Calculated properties

Q: What does LC-ωPBE give for monoclinic ZrHfAg$_2$Sc$_2$S$_8$ in C2/m, #12 (remark: doubtful: it includes the strain energy of another functional's geometry)?
A: The enthalpy of mixing ΔH$_{mix}$ from the Imma end members ScAgZrS$_4$ and ScAgHfS$_4$ is 0.051 meV per atom.